Simulation summary

transition-state theory on RPBE with r2SCAN+rVV10's prefactor run on isolated Ir adatom at an Ta-alloyed B-type step edge on Ir(111) (Ta in alternate edge sites) (remark: the same calculation in r2SCAN+rVV10 missed its lab check on barriers; the added element's arrangement is assumed) finished: rate per path of hopping along the step's foot (25 °C) = 2.2e-05 s⁻¹, rate per path of hopping along the step's foot (100 °C) = 0.053 s⁻¹, rate per path of hopping along the step's foot (250 °C) = 380 s⁻¹, rate per path of hopping along the step's foot (400 °C) = 52000 s⁻¹
transition-state theory on r2SCAN+rVV10 with PBEsol's prefactor run on one adsorbed Rh atom at an A-type step (square microfacet) of Rh(111) with an alternating Rh–Al step edge (remark: this method missed its lab check on barriers; the slab's magnetism may be an artefact; the added element's arrangement is assumed) finished: rate per path of hopping along the step's foot (25 °C) = 0.13 s⁻¹, rate per path of hopping along the step's foot (100 °C) = 71 s⁻¹, rate per path of hopping along the step's foot (250 °C) = 91000 s⁻¹, rate per path of hopping along the step's foot (400 °C) = 4.8e+06 s⁻¹
transition-state theory on RPBE with PBEsol's prefactor run on isolated Ir adatom at the A-type step (square microfacet) of Ru(0001) (remark: the same calculation in r2SCAN+rVV10 missed its lab check on barriers) finished: rate per path of hopping along the step's foot (25 °C) = 6.8e-07 s⁻¹, rate per path of hopping along the step's foot (100 °C) = 0.0041 s⁻¹, rate per path of hopping along the step's foot (250 °C) = 83 s⁻¹, rate per path of hopping along the step's foot (400 °C) = 20000 s⁻¹
transition-state theory on PBEsol run on Cu/Cu(100), single adatom at a close-packed step with alternating Cu and Mn edge atoms (remark: the same calculation in r2SCAN+rVV10 missed its lab check on barriers; the added element's arrangement is assumed) finished: rate per path of hopping along the step's foot (25 °C) = 420000 s⁻¹, rate per path of hopping along the step's foot (100 °C) = 1e+07 s⁻¹, rate per path of hopping along the step's foot (250 °C) = 4.1e+08 s⁻¹, rate per path of hopping along the step's foot (400 °C) = 3.1e+09 s⁻¹
transition-state theory on RPBE with r2SCAN+rVV10's prefactor run on Au monomer at a close-packed step on Mo(110) (remark: the same calculation in r2SCAN+rVV10 missed its lab check on barriers) finished: rate per path of hopping along the step's foot (25 °C) = 5.9e+08 s⁻¹, rate per path of hopping along the step's foot (100 °C) = 2.7e+09 s⁻¹, rate per path of hopping along the step's foot (250 °C) = 1.5e+10 s⁻¹, rate per path of hopping along the step's foot (400 °C) = 4e+10 s⁻¹
transition-state theory on RPBE with r2SCAN+rVV10's prefactor run on one adsorbed Al atom at an A-type step (square microfacet) of Al(111) with an alternating Al–Ge step edge (remark: the same calculation in r2SCAN+rVV10 missed its lab check on barriers; the adatom is metastable, as it's lower once it enters or rearranges the surface; the added element's arrangement is assumed) finished: rate per path of hopping along the step's foot (25 °C) = 4.8e+06 s⁻¹, rate per path of hopping along the step's foot (100 °C) = 8.1e+07 s⁻¹, rate per path of hopping along the step's foot (250 °C) = 2e+09 s⁻¹, rate per path of hopping along the step's foot (400 °C) = 1.2e+10 s⁻¹
transition-state theory on RPBE with PBEsol's prefactor run on a single Co adatom at a B step (with a triangular microfacet) of Pt(111) (remark: the same calculation in r2SCAN+rVV10 missed its lab check on barriers) finished: rate per path of hopping along the step's foot (25 °C) = 5.4e+08 s⁻¹, rate per path of hopping along the step's foot (100 °C) = 2.7e+09 s⁻¹, rate per path of hopping along the step's foot (250 °C) = 1.6e+10 s⁻¹, rate per path of hopping along the step's foot (400 °C) = 4.5e+10 s⁻¹